rearranged form of amorphous Al2O3 with F, then modified (O replaced by 2 F: 0.9 per nm²), recoil ejection of AlF from the surface, kick along the outward normal to the group AlF as a whole with ligands that it shared with its neighbours, which has 3 Al-O, 1 Al-F and 1 F-Al bonds to the surface and whose Al lies 3.95 Å below the highest atom, 1.11 nm² cell at 0 K, one trajectory after a recoil of 27.5 eV
functional: r²SCAN molecular dynamics
remark: a learned potential made the glass
rise of the AlF (at 56.03 fs): 3.54 Å
rise of the AlF (at 69.13 fs): 4.05 Å
rise of the AlF (at 82.38 fs): 4.52 Å
rise of the AlF (at 97.37 fs): 5.01 Å
rise of the AlF (at 114.3 fs): 5.54 Å